- fluorine substituting for oxygen in amorphous indium zinc oxide with In:Zn = 5:1, at an O site originally bonded to Zn at 1.93 Å, In at 2.10 Å, In at 2.14 Å, Fermi level at the conduction band minimum, against ½F2 and ½O2: HSE06 (relaxed in HSE06) (remark: a learned potential made the glass; not checked against measurements; one site in one model; the ion has left its site, so it's more like an interstitial near a neutral vacancy; includes a lasting rearrangement of the glass) E<sub>f</sub> (q = -1) 0.41 eV
- adsorbed BHOC(CH<sub>3</sub>)(CHC(CH<sub>3</sub>)(O)) on Cu(111): rev-vdW-DF2 (remark: this method missed its lab check; some starts fell apart, so it may be short-lived) E<sub>f</sub> (vs. BH<sub>3</sub>(g), H<sub>2</sub>O(g), CH<sub>4</sub>(g), H<sub>2</sub>(g)) 3.92 eV
- interstitial O<sub>2</sub> molecule in a-InGaZnO of composition In:Ga:Zn = 5:1:3, at a site beside a void where it rests at charge 0 as a triplet O2 molecule, with O bonded to Zn at 2.47 Å, In at 2.64 Å, and O bonded to Zn at 2.40 Å, Fermi level at the conduction band minimum, against O2 gas: HSE06 (relaxed in HSE06) (remark: a learned potential made the glass; not checked against measurements, and a related check on crystals missed; without dispersion; one site in one model; includes a lasting rearrangement of the glass) E<sub>f</sub> (q = -1) 0.80 eV
- an O vacancy near the interface of GeO2 on Ge(001), 1.5 Å into the amorphous GeO2 from interface 1, at a site bonded to 2 Ge, Fermi level at the VBM of Ge, against O2 molecules: r2SCAN (remark: one site in one model; not checked against measurements) E<sub>f</sub> (q = 0) 2.91 eV